BaIr2Sn2 (#67), Rh_{Ir} (4-fold site), on 1 of 12 sublattice sites
functional: DFT (PBEsol)
DOS within ~0.4 eV of E_F: 0.604 states/eV per atom

TaNb6Pd (I4/mmm)
functional: optB88-vdW
DOS within ~0.4 eV of E_F: 0.943 states/eV per atom

In4Sn5 (I4/mmm)
functional: optB88-vdW
remark: doubtful
DOS within ~0.4 eV of E_F: 0.466 states/eV per atom

ordered Zr2Ga0.5Al0.5 (#124), Zn_{Ga}, on 1 of 4 sublattice sites
functional: DFT (PBEsol)
DOS within ~0.4 eV of E_F: 1.170 states/eV per atom

Ca2Cu3ZnGa4 (P-4m2), neutral Ga vacancy (site 1 of 3), 30-atom cell
functional: BEEF-vdW
DOS within ~0.4 eV of E_F: 0.439 states/eV per atom

Ga3N2As (#156)
functional: HSE06 hybrid DFT
DOS within ~0.4 eV of E_F: 0.061 states/eV per atom

Ru2Al3 (I4/mmm)
functional: HSE06 hybrid DFT
DOS within ~0.4 eV of E_F: 0.197 states/eV per atom

Ca2CoIn8 (P4/mmm), neutral In vacancy (site 1 of 3), 33-atom cell
functional: DFT (PBEsol)
DOS within ~0.4 eV of E_F: 0.518 states/eV per atom

Ti5In (#189), neutral V_{In}, cell size N_atoms = 36
functional: OFR2
DOS within ~0.4 eV of E_F: 1.203 states/eV per atom

Pd3PtCd2 (#123)
functional: r2SCAN meta-GGA
DOS within ~0.4 eV of E_F: 0.700 states/eV per atom
shear modulus (VRH average): 49.00 GPa
Young's modulus E in the Hill approximation: 132.9 GPa
single-crystal elastic constant C11: 204.9 GPa
single-crystal elastic constant C12: 105.4 GPa
single-crystal elastic constant C13: 144.8 GPa

Hf10VSnSb4 (#5), Ta_{Hf} (6-fold site), on 1 of 20 sublattice sites
functional: r2SCAN+SOC
DOS within ~0.4 eV of E_F: 0.715 states/eV per atom

Ca3Pt4Zn7 (#2), Al_{Zn} (next to 3 Pt and 5 Zn), on 1 of 14 sublattice sites
functional: HISS
DOS within ~0.4 eV of E_F: 0.311 states/eV per atom

AlB2-type TaB2 (#191)
functional: HSE06 hybrid DFT
DOS within ~0.4 eV of E_F: 0.271 states/eV per atom

AuCu2Sn3 (#164)
functional: N12
DOS within ~0.4 eV of E_F: 0.328 states/eV per atom

Ca3PdIn3Ge2 (#157)
functional: DFT (PBEsol)
DOS within ~0.4 eV of E_F: 0.336 states/eV per atom

VRh3 (Pm-3m), In substituting for V, 1 in 8
functional: HSE06 hybrid DFT
DOS within ~0.4 eV of E_F: 0.418 states/eV per atom